First-principles data

ordered Na0.5Li0.5MnO2 [P2/m, No. 10] by PBE => magnetic moment 1.00 μB per atom
ordered Sn0.25Ge0.75Te [Pm, No. 6] by r2SCAN => theoretical band gap 0.16 eV
Cd2VO4 [Fmmm], on the lattice of Cd2MnO4 by PBE (remark: doubtful) => density of states within about 0.4 eV of the Fermi level 0.395 states/eV per atom
ZrVC2 [P4/mmm] by r2SCAN (remark: doubtful: it includes the strain energy of another functional's geometry) => formation energy -0.58 eV per atom
MoReSe4, isolated sheet, under an in-plane biaxial strain of -1% by PET-OMAD-S (machine-learned potential) => energy relative to the unstrained cell 2.579 meV/atom, mean in-plane stress, positive in tension -1.365 N/m
ordered LiTa0.5Nb0.5O3 [R3, No. 146], biaxially strained by +0.75% in the (0001) plane by AM05 => theoretical smallest direct gap 4.080 eV
Ga6Al2NP7 [Pm, No. 6] by RPBE => theoretical smallest direct gap 0.827 eV
Pt3Pd3GeSi2 [Amm2, No. 38] by PBEsol => lattice constant a 3.488 Å, lattice constant b 11.31 Å, lattice constant c 6.592 Å, density 13.20 g/cm³, mean distance to the nearest neighbour 2.458 Å, shortest distance from Pd to its first shell of neighbours 2.383 Å